crystal; space group; system; theory; remark; result
4H-SiC; P63mc; interstitial C next to interstitial O, net spin 0 μB at charge +2 and 1 μB at charge +1; HISS; such values missed their lab check; "structural relaxation energy of the q = +2 state from the atomic positions of the q = +1 state 0.49 eV; HR factor, q = +2, starting at the q = +1 geometry 5.8; ħω_eff, charge state q = +2, along the +2/+1 configuration coordinate 78 meV; structural relaxation energy of the q = +1 state from the atomic positions of the q = +2 state 0.48 eV; HR factor, q = +1, starting at the q = +2 geometry 5.8; ħω_eff, charge state q = +1, along the +2/+1 configuration coordinate 78 meV"
Si(100)-2×1 saturated with one NH2 and one H per dimer (NH2 groups aligned on one side of the row); -; "band of the rock of NH2 bonded to Hf and Si (mixed with the twist of NH2 bonded to Hf and Si; one mode per cell) at the reacting site after the step N-H* + Hf(NEtMe)4 → N-Hf(NEtMe)3* + HNEtMe, lateral cell size 1.2 nm²"; r2SCAN+rVV10; "not checked against measurements; the product may have lower forms"; infrared band strength per cell for out-of-plane polarisation 1.8 km/mol
ligand detachment step from RuO(chd)* to chd* + RuO* at the Ru(0001) surface; -; chd: 1,3-cyclohexadiene; harmonic transition-state theory on r2SCAN+rVV10//rev-vdW-DF2; "the same calculation in rev-vdW-DF2 missed its lab check on barriers; an adsorbate's ring lies on the surface, and has nearly left its metal; the barrier may be too low, as DFT didn't follow the whole path"; "log10 kf(200 °C) in s⁻¹ 3.4; log10 kf(300 °C) in s⁻¹ 5.1; log10 kf(400 °C) in s⁻¹ 6.3"
indium zinc oxide (amorphous, 1 In per 1 Zn); -; "In atom (bonded to 5 O; 3.96 Å from the defect) at an O vacancy with one H 2.3 Å away (charge -1; as H on metal; the missing O was bonded to 1 In and 3 Zn; the metals nearest to the vacant site are In at 1.9 Å, Zn at 2.0 Å, Zn at 2.2 Å, Zn at 2.2 Å and In at 3.0 Å)"; HSE06 on r2SCAN geometries; "such values missed their lab check, which had only other elements; a learned potential made the glass; it may ionize in a larger cell; metals trap two of the electrons, and in HSE06 such forms are almost never as stable as charge +1"; C_Q (e²qQ/h) of ¹¹⁵In -170 MHz
single Y adatom on clean RuAl(110); -; -; RPBE; the same calculation in r2SCAN+rVV10 missed its lab check on barriers; "ΔE_hop, easy direction 0.494 eV; adatom migration barrier for hopping in the second most favourable direction 0.706 eV"
cubic IrAl; #221; germanium replacing aluminum (GeAl); r2SCAN; "not checked against measurements; the ideal crystal is unstable in this method"; defect formation energy of dissolved Ge, chemical potentials fixed by bulk Ge and bulk Al 2.84 eV
initially clean Cu(111) with 9.1 O atoms added per nm²; -; recoil ejection of O from the surface, O atom 1.45 Å below the topmost atom, with 4 O-Cu bonds to the surface, recoil along the outward surface normal, 0.66 nm² cell, 0 K; r2SCAN; this method missed its lab check on differences between elements' cohesive energies; energy to remove a neutral O atom to infinity without relaxation 5.97 eV
bare ZrN(100) surface; -; ordered monolayer of the amine C4H11N (R-NH2 → RNH2*, R = butyl); rev-vdW-DF2; this kind of calculation missed its lab check; most favourable monolayer density in terms of energy per molecule (of 3.18, 3.82 and 4.77) 3.18 molecules/nm²
an O vacancy near the interface of orthorhombic HfO2(100) on amorphous Al2O3; -; 0.1 Å into the amorphous Al2O3 from interface 2, at a site bonded to 2 Al + 2 Hf; HSE06; "one site in one model; the glass itself may hold the carrier; this method missed its lab check"; "(-1/-2) charge transition level above the a-Al2O3 VBM 4.98 eV; EC − Et (-1/-2, a-Al2O3) 0.46 eV"
Sb_2/Ge(100)-p(2×2), clean, asymmetric dimers; -; most stable configuration found, no reaction with the surface; HSE06+D3(BJ)//r2SCAN+rVV10; "the same calculation in r2SCAN+rVV10 missed its lab check; may include a change of the surface itself; the intact adatom is only metastable"; "binding energy per atom relative to isolated adatoms (positive = bound) 0.64 eV; dissociation energy for loss of one atom as an isolated adatom 1.28 eV"
amorphous oxide with a metal composition of In:Ga:Zn = 1:3:2; -; "In atom (bonded to 5 O; 3.94 Å from the defect) at an O vacancy (charge +2; the missing O was bonded to 1 In, 1 Ga and 2 Zn; nearest metals Ga at 2.0 Å, Zn at 2.1 Å, Zn at 2.5 Å, In at 2.7 Å and Ga at 3.5 Å)"; HSE06 on r2SCAN geometries; "such values missed their lab check, which had only other elements; a learned potential made the glass; includes a lasting rearrangement of the glass"; C_Q (e²qQ/h) of ¹¹⁵In 213 MHz
reaction Ti(N(CH3)2)3(Cp)* → Ti(cyclo[CCHCHCHCH])(N(CH3)2)3* + H* on Si-terminated C54-TiSi2(111) precovered with 13.2 H per nm²; -; simulation cell of 1.82 nm² in the surface plane; r2SCAN+rVV10//rev-vdW-DF2; "the same calculation in rev-vdW-DF2 missed its lab check on clean surfaces' barriers; the layer has a lower arrangement that the search missed; the surface itself rearranges; counts from the reactant's rearranged layer; the top may be too high, as its layer is in a higher form than the reactant's; the search may have missed a lower arrangement of the layer; may include a further rebuilding of the surface; the clean surface was searched harder than the layer; it binds differently on the clean surface"; TS energy shift, covered minus clean surface, gas-referenced 0.62 eV